Computed values

Formula, Space group, Theory, Remark, Result
PbHg₂Zn₂Se₅, No. 119, r²SCAN+rVV10, -, hole effective mass mh* harmonically averaged over directions 0.814 m0
LaInF₆, No. 148, MGGAC, doubtful, hole effective mass mh* harmonically averaged over directions 1.516 m0
Zn₃TaVO₈, No. 36, r²SCAN+D3(BJ)-ATM, -, hole effective mass mh* harmonically averaged over directions 1.831 m0; enthalpy of mixing ΔH_mix from the Cmce end members Zn₃V₂O₈ and Zn₃Ta₂O₈ -0.713 meV atom⁻¹
Ag₃AuSe₂, No. 155, HLE16, -, hole effective mass mh* harmonically averaged over directions 1.242 m0
Rb₂CdZnF₆, No. 225, GAM, doubtful, hole effective mass mh* harmonically averaged over directions 1.204 m0
Sr₃TiSn₂O₉, No. 164, HSE, -, hole effective mass mh* harmonically averaged over directions 1.053 m0; polycrystalline shear modulus in the Voigt-Reuss-Hill approximation 104.5 GPa; Hill-averaged Young's modulus 261.5 GPa; single-crystal elastic constant C11 312.5 GPa; single-crystal elastic constant C12 106.3 GPa; single-crystal elastic constant C13 108.9 GPa
MgCd3TeS2Se, Pm, LDA, -, hole effective mass mh* harmonically averaged over directions 0.355 m0; enthalpy of mixing ΔH_mix from the Pm end members MgCd₃S₃Se and MgCd₃Te₃Se 21.43 meV atom⁻¹
Mg2Zn4S3Te3, P3m1, r²SCAN, -, hole effective mass mh* harmonically averaged over directions 0.340 m0
BGa3Al4N8, P3m1, LDA, -, hole effective mass mh* harmonically averaged over directions 0.697 m0
LiZnP, No. 129, GGA-PBEsol, -, hole effective mass mh* harmonically averaged over directions 0.321 m0; polycrystalline shear modulus in the Voigt-Reuss-Hill approximation 27.27 GPa; Hill-averaged Young's modulus 70.19 GPa; single-crystal elastic constant C11 140.3 GPa; single-crystal elastic constant C12 6.96 GPa
Ag₄Zn₂SnGeS₈, No. 1, HISS, -, hole effective mass mh* harmonically averaged over directions 0.571 m0; enthalpy of mixing ΔH_mix from the Pc end members Ag₂ZnSnS₄ and Ag₂ZnGeS₄ 2.371 meV atom⁻¹
MgAl₂Se₄, No. 97, TASK, -, hole effective mass mh* harmonically averaged over directions 0.773 m0
Ba₂HfZrN₄, No. 82, GGA-PBEsol, -, hole effective mass mh* harmonically averaged over directions 0.838 m0; polycrystalline shear modulus in the Voigt-Reuss-Hill approximation 29.16 GPa; Hill-averaged Young's modulus 78.74 GPa; frequency of the highest optical mode at Γ in the computed cell 795.0 cm^-1; enthalpy of mixing ΔH_mix from the I-42d end members BaZrN₂ and BaHfN₂ 0.584 meV atom⁻¹; Poisson's ratio (Voigt–Reuss–Hill average) 0.350
ScPO₄, No. 14, GGA-PBEsol, -, hole effective mass mh* harmonically averaged over directions 1.137 m0; polycrystalline shear modulus in the Voigt-Reuss-Hill approximation 129.4 GPa; Hill-averaged Young's modulus 323.5 GPa; Poisson's ratio (Voigt–Reuss–Hill average) 0.249; longitudinal wave speed cL in a polycrystal 9.616 km/s
Al₄CO₄, No. 82, GGA-PBEsol, -, hole effective mass mh* harmonically averaged over directions 5.088 m0; polycrystalline shear modulus in the Voigt-Reuss-Hill approximation 60.80 GPa; Hill-averaged Young's modulus 156.7 GPa; single-crystal elastic constant C11 175.8 GPa; single-crystal elastic constant C12 88.82 GPa
Cs₂Ca₂SbBi, No. 99, rev-vdW-DF2, doubtful, hole effective mass mh* harmonically averaged over directions 2.347 m0
LaLuNb₂O₈, No. 8, GGA-PBEsol, doubtful, hole effective mass mh* harmonically averaged over directions 2.891 m0
Si2SSe3, Cm, r²SCAN+D3(BJ), -, hole effective mass mh* harmonically averaged over directions 1.453 m0
Li4NI, P4/nmm, rVV10, -, hole effective mass mh* harmonically averaged over directions 1.052 m0
Be₂HgZnS₄, No. 8, GGA-PBEsol, -, hole effective mass mh* harmonically averaged over directions 0.480 m0; polycrystalline shear modulus in the Voigt-Reuss-Hill approximation 35.25 GPa; Hill-averaged Young's modulus 91.93 GPa; Poisson's ratio (Voigt–Reuss–Hill average) 0.304; longitudinal wave speed cL in a polycrystal 5.121 km/s
ScZnRhO4, Imma, LDA+U, -, hole effective mass mh* harmonically averaged over directions 1.746 m0
Cs4KNaAt6, C2/m, GGA-PBEsol, doubtful, hole effective mass mh* harmonically averaged over directions 1.039 m0
Ca₄I₅Cl₃, No. 8, r²SCAN+D3(BJ), -, hole effective mass mh* harmonically averaged over directions 0.952 m0; frequency of the highest optical mode at Γ in the computed cell 252.6 cm^-1; enthalpy of mixing ΔH_mix from the R-3m end members CaI₂ and CaCl₂ 16.20 meV atom⁻¹
ScGaAl₂N₄, No. 6, mBJ, -, hole effective mass mh* harmonically averaged over directions 2.872 m0